First-principles data

| crystal | space group | case | method | remark | result |
|---|---|---|---|---|---|
| free-standing (001) slab of polar orthorhombic (Pca21) HfO2 with 6 cation layers | - | polar axis ∥ c, 1 (O → NH)/26 Å² on each face, +/− faces defined by as-cut P | r²SCAN+rVV10 | not checked against measurements; the film left that phase as it relaxed, and what it became depends on the search | d_avg(NH–cation) for 2-fold coordination at the negative polar surface 2.11 Å; mean Bader charge on NH bonded to 2 cations at the negative polar face -1.17 e; mean cation–O bond length for 2-coordinate O on the negatively polarized surface 2.01 Å; mean Bader charge qB of oxygen with 2 cation neighbours at the negatively polarised face -1.28 e; mean cation–O bond length for 3-coordinate O on the negatively polarized surface 2.05 Å; mean Bader charge qB of oxygen with 3 cation neighbours at the negatively polarised face -1.28 e |
| ZnInGaO4 (indium gallium zinc oxide) | R3m, #160 | Ge on the Zn site, ordered structure, charge state +2, phonon-carrier scattering neglected, directionally averaged | HSE06 (partly with r²SCAN force constants) + T-matrix and Boltzmann transport | the same calculation in r2SCAN missed its lab check on dopants that give free carriers; the defect's scattering is probably a little low; the real, disordered material conducts heat much less well | lattice thermal conductivity at 300 K for a defect concentration of 1 × 10¹⁷ cm⁻³ 25.4 W/mK; 300 K lattice thermal conductivity at a defect density of 1E18 cm-3 25.3 W/mK; phonon thermal conductivity at 300 K and a defect density of 1 × 10¹⁹ cm⁻³ 24.7 W/mK; lattice thermal conductivity κL (300 K, 1e20 defects/cm³) 21.0 W/mK; phononic thermal conductivity at 300 K with 1 × 10²¹ defects per cubic centimetre 12.7 W/mK |